Calculated properties

- Cu4YSi2 (space group Cmmm): DFT-r2SCAN bulk modulus 131 GPa
- Sr3BO3As (space group P6_3/mmc): r2SCAN+rVV10 bulk modulus 61 GPa
- Ga2Ba6O (space group P2_1/c): DFT-r2SCAN bulk modulus 18 GPa
- Zn2Pt3La (space group P6/mmm): DFT-r2SCAN bulk modulus 155 GPa
- HgAgS (space group P2_1/c): DFT-r2SCAN bulk modulus 22 GPa
- Zr6N5 (space group C2/m): DFT-PBEsol bulk modulus 230 GPa
- betaII-VLi3O4: r2SCAN+rVV10 bulk modulus 72 GPa
- Nb2CoBa3O9 (space group P-3m1): r2SCAN+U bulk modulus 147 GPa
- CaLaGe2 (space group Amm2): DFT-r2SCAN bulk modulus 60 GPa
- Sc3NbO (space group Pm-3m): DFT-r2SCAN bulk modulus 106 GPa
- CdPt7Ge2 (space group I4/mmm): DFT-r2SCAN bulk modulus 203 GPa
- CuYBaS3 (space group Cmcm): DFT-r2SCAN bulk modulus 58 GPa
- In3ScS6 (space group R3): DFT-r2SCAN bulk modulus 84 GPa
- RuZnO4 (space group Cmmm): DFT-r2SCAN bulk modulus 180 GPa
- Pb2ZnCdSb4 (space group I-4): r2SCAN+rVV10 bulk modulus 43 GPa
- NiSi64 (space group R-3m): DFT-r2SCAN bulk modulus 98 GPa